DFT results

* RhIn2 in Fm-3m: DFT-PBEsol Debye temperature (elastic) 230.2 K
* In$_{4}$AsN$_{2}$P in Cm: DFT (r2SCAN) N–neighbour distance averaged over the 4 closest atoms 2.248 Å, As–neighbour distance averaged over the 4 closest atoms 2.557 Å
* CaMgZn in I4mm, on the lattice of CaMgCu: HSE12s near-Fermi-level density of states (DOS, window half-width ≈ 0.2 eV) 0.479 states/eV per atom, Fermi velocity averaged over the Fermi surface 7.338 10⁵ m/s
* layered hexagonal MgMoN$_{2}$, -1% uniaxial strain along [0001]: DFT (r2SCAN) frequency of the lowest Γ-point optical mode (negative values denote imaginary frequencies) 126.8 cm^-1, relative permittivity ε$_{r}$ (electronic contribution, averaged over directions) 11.26, static refractive index n(0) averaged over directions 3.355
* Ag$_{2}$CdGeSeSTe$_{2}$ in Cm: HSEsol calculated E$_{g}$^dir 0.469 eV
* α-cristobalite silicon(IV) oxide: DFT (r2SCAN) unit-cell parameter a 4.982 Å, c 6.921 Å, crystal density 2.323 g/cm3, nearest-neighbor distance averaged over all atoms 1.612 Å [expt.: a = 4.973, c = 6.924 Å (α-cristobalite), density 2.26 g/cm³ (cristobalite, X-ray density, phase in fly ash sintered at 1200 C, X-ray diffraction)]
* Ga5AlP2As4 in R3, +3.6% uniaxial strain along [1-100]: hybrid DFT (HSE06) unit-cell parameter a 7.018 Å, c 19.45 Å, crystal density 4.534 g/cm3, nearest-neighbor distance averaged over all atoms 2.414 Å, minimum distance from P to its nearest neighbors 2.388 Å, maximum first-shell bond length around phosphorus 2.427 Å
* VRh2Ag in Ama2: PET-OMat-S (machine-learned potential) bulk modulus B 174 GPa
* L12 TiPt$_{3}$, at 8 GPa: HISS+SOC near-Fermi-level density of states (DOS, window half-width ≈ 0.2 eV) 0.196 states/eV per atom, Fermi velocity averaged over the Fermi surface 3.617 10⁵ m/s
* BeCdGeO$_{4}$ in I-4: hybrid DFT (HSE06) calculated E$_{gap}$ 4.26 eV
* MgLaAg2 in R-3m: DFT (r2SCAN) (remark: without LO-TO splitting) maximum zone-center phonon frequency (no LO-TO splitting) 227 cm^-1
* NbPd$_{2}$P$_{2}$ in P-3m1: HISS near-Fermi-level density of states (DOS, window half-width ≈ 0.2 eV) 0.370 states/eV per atom
* Ag$_{2}$Au in I4/mmm, +1% biaxial strain in the (001) plane: DFT (LDA) near-Fermi-level density of states (DOS, window half-width ≈ 0.2 eV) 0.284 states/eV per atom, Fermi velocity averaged over the Fermi surface 11.62 10⁵ m/s
* ordered ZnS$_{0.25}$Se$_{0.25}$Te$_{0.5}$ in I-42m: DFT (r2SCAN) (remark: without LO-TO splitting) maximum zone-center phonon frequency (no LO-TO splitting) 275 cm^-1
* La$_{5}$YMo$_{2}$O$_{12}$ in P1: hybrid DFT (HSE06) (remark: not the ground state) volume per atom 15.9 Å3/atom
* Cs$_{2}$AgAuTiS$_{4}$ in C222, at 2 GPa: HISS+SOC calculated E$_{g}$^dir 2.990 eV